{"compound": "Ag4Sr2TeS3", "space_group": "Amm2, No. 38", "method": "PET-MAD-S 1.6+D3(BJ) (machine-learned potential)", "remark": "doubtful: the cell and its end members may not have kept one structure", "SrAg2Te2–SrAg2S2 mixing energy (I4/mmm endmembers as reference) [meV per atom]": 24.93}
{"compound": "Ag2SrTeS", "space_group": "Cmcm, No. 63", "method": "PBEsol", "remark": "doubtful: the cell and its end members may not have kept one structure", "SrAg2Te2–SrAg2S2 mixing energy (I4/mmm endmembers as reference) [meV per atom]": 6.726}